DFT results

the intrinsic stacking fault (ISF) on (111) in random fcc Au0.917Pd0.083 (without segregation) was studied in r2SCAN (remark: rough), where its out-of-plane expansion at the fault equals 0.05 angstrom.
The (111) coherent twin boundary in zinc telluride in F-43m (a rotation twin, under 3% compressive strain along the plane's normal, counting the work against that constant stress) was studied in r2SCAN, where its excess volume per unit fault area, ΔV/A equals 0.025 angstrom and its potential energy offset for electrons across the fault, cation-face side minus anion-face side equals -0.013 eV.
The (111) coherent twin boundary in carbon in Fd-3m (with 2×10²⁰ free electrons per cm³) was studied in r2SCAN, where its excess volume per unit fault area, ΔV/A equals 0.028 angstrom.
Within r2SCAN, the (110) APB in zinc selenide in F-43m (after sliding sideways from the ideal structure, with 10×10²⁰ free holes per cm³) is found to have an excess volume per unit fault area, ΔV/A of 0.106 angstrom.
Within r2SCAN, an intrinsic (111) stacking fault in compositionally disordered zinc-blende In0.5Ga0.5P (without segregation) is found to have an out-of-plane expansion at the fault of 0.024 angstrom.
Within r2SCAN, the I3 stacking fault, also called T2, on the (0001) plane in cadmium in P63/mmc (remark: rough) is found to have an excess volume per unit fault area, ΔV/A of 0.09 angstrom.
The (111) coherent twin boundary in silicon in Fd-3m (with 10×10²⁰ free electrons per cm³) was studied in r2SCAN, where its excess volume per unit fault area, ΔV/A equals -0.012 angstrom.
Within r2SCAN, the I1 stacking fault on (0001) in BeO in P63mc is found to have an excess volume per unit fault area, ΔV/A of 0.005 angstrom and a potential energy offset for electrons across the fault, cation-face side minus anion-face side of -0.133 eV.
Within r2SCAN, the I2 stacking fault on (0001) in Hf in P63/mmc (under 3% tensile strain along the plane's normal, counting the work against that constant stress) (remark: rough) is found to have an excess volume per unit fault area, ΔV/A of 0.11 angstrom.
the intrinsic stacking fault (ISF) on (111) in random fcc Cu0.25Pd0.75 (without segregation) was studied in r2SCAN (remark: rough), where its out-of-plane expansion at the fault equals 0.03 angstrom.
Within r2SCAN, the intrinsic stacking fault on (111) in a random zinc-blende CdTe0.5Se0.5 alloy (without segregation) is found to have an out-of-plane expansion at the fault of 0.009 angstrom.
Within r2SCAN, the midpoint of the 1/6[11-2](111) slip path in a random fcc Cu0.917Zn0.083 alloy (without segregation) (remark: rough) is found to have an out-of-plane expansion at the fault of 0.05 angstrom.